Calculated properties

Formula & Symmetry & Functional & Result \\
\hline
NiRu3Co2 & Amm2 & PBEsol & net spin moment 0.31 Bohr magnetons per atom \\
SrCu3Si4O12 & Im-3 & PBEsol+SOC & largest local spin magnetic moment μ_spin 0.603 μB; maximum on-site orbital magnetic moment (absolute value) 0.059 μB \\